OH-terminated α-cristobalite SiO2(101) with 4.9 single Si-OH groups per nm², band of the bend of OH bonded to Si (mixed with the Si-O stretch of O bonded to Hf and Si; the lower in wavenumber of 2 such; one mode per cell) at the reacting site after the step Hf-O-H* + SiH(NMe2)3 → Hf-O-SiH(NMe2)2* + HNMe2 (earlier: HfCl4 binds at O-H and loses Cl as HCl, then H2O replaces the grafted group's Cl with OH, releasing HCl (three times)), cell area 1.6 nm² / r2SCAN+rVV10 (remark: not checked against measurements; the product may have lower forms) / integrated IR absorption intensity per cell, polarised along the surface normal 29 km/mol